Q: What does r2SCAN+rVV10 give for Cs2TiI2Cl4 in I4/mmm?
A: The absolute value of eQV_zz/h at the titanium nucleus is 21.1 MHz, the position of the highest-frequency peak in the titanium NQR spectrum is 4.52 MHz, the principal component of the electric field gradient at the iodine site is 31.6 ×10²¹ V/m², the EFG asymmetry parameter η at the I site is 0.00, the absolute value of eQV_zz/h at the iodine nucleus is 526 MHz and the position of the highest-frequency peak in the iodine NQR spectrum is 158 MHz.

Q: What does r2SCAN give for KAmHP3O10 in #2?
A: The absolute value of eQV_zz/h at the hydrogen nucleus is 0.160 MHz and the position of the highest-frequency peak in the hydrogen NQR spectrum is 0.125 MHz.

Q: What does r2SCAN give for TiCuGa in #71?
A: The absolute value of eQV_zz/h at the copper nucleus is 11.3 MHz, the position of the highest-frequency peak in the copper NQR spectrum is 6.49 MHz, the principal component of the electric field gradient at the gallium site is 7.53 ×10²¹ V/m², the EFG asymmetry parameter η at the Ga site is 0.54, the absolute value of eQV_zz/h at the gallium nucleus is 31.1 MHz and the position of the highest-frequency peak in the gallium NQR spectrum is 16.3 MHz.

Q: What does r2SCAN give for TiNiPdCu in I-4m2?
A: The absolute value of eQV_zz/h at the nickel nucleus is 5.56 MHz, the position of the highest-frequency peak in the nickel NQR spectrum is 2.78 MHz, the principal component of the electric field gradient at the palladium site is 2.24 ×10²¹ V/m², the EFG asymmetry parameter η at the Pd site is 0.00, the absolute value of eQV_zz/h at the palladium nucleus is 35.7 MHz and the position of the highest-frequency peak in the palladium NQR spectrum is 10.7 MHz.

Q: What does r2SCAN give for Ta4CuGe in #97?
A: The absolute value of eQV_zz/h at the copper nucleus is 18.8 MHz, the position of the highest-frequency peak in the copper NQR spectrum is 9.42 MHz, the principal component of the electric field gradient at the germanium site is 5.50 ×10²¹ V/m², the EFG asymmetry parameter η at the Ge site is 0.00, the absolute value of eQV_zz/h at the germanium nucleus is 26.1 MHz and the position of the highest-frequency peak in the germanium NQR spectrum is 4.34 MHz.

Q: What does r2SCAN give for Ba3CaGa4 in #12?
A: The absolute value of eQV_zz/h at the gallium nucleus is 19.2 MHz and the position of the highest-frequency peak in the gallium NQR spectrum is 9.91 MHz.

Q: What does r2SCAN+rVV10 give for Cu2GeTe3 in #44?
A: The absolute value of eQV_zz/h at the germanium nucleus is 23.9 MHz and the position of the highest-frequency peak in the germanium NQR spectrum is 3.68 MHz.

Task: estimate the r2SCAN result for Mg2CoGe in P63/mmc.
Answer: absolute value of eQV_zz/h at the cobalt nucleus 3.92 MHz, position of the highest-frequency peak in the cobalt NQR spectrum 0.839 MHz, principal component of the electric field gradient at the germanium site 16.9 ×10²¹ V/m², EFG asymmetry parameter η at the Ge site 0.00, absolute value of eQV_zz/h at the germanium nucleus 80.0 MHz and position of the highest-frequency peak in the germanium NQR spectrum 13.3 MHz